Computed values

With r2SCAN on r2SCAN+rVV10 geometries, we obtain for a surface N atom (bonded to 2 H and Si, and to Si of the adsorbate; donating an H bond to N; level with the adsorbate-free surface's top heavy atom) beside intact adsorbed SiF2 on Si3N4(0001) (β phase, NH2: 6.0 nm⁻², NH: 6.0 nm⁻²) (adsorbate coverage of 0.67 per nm²) (remark: at best metastable, as a reacted form is lower) a net Bader charge of the nitrogen atom in the ground state of -1.73 e and a final-state partial charge on N from Bader analysis, including the charge of the core hole of -1.53 e.
With r2SCAN with HSE06 band edges, we obtain for Zr on a lattice site (Zr(Si)) in diamond cubic silicon (remark: not converged with the cell's size; less sure for a partly filled d or f shell) a charge-state transition level (1+/0) referenced to the VBM of 0.25 eV and a charge-state transition level (1+/0) under the CBM of 0.89 eV.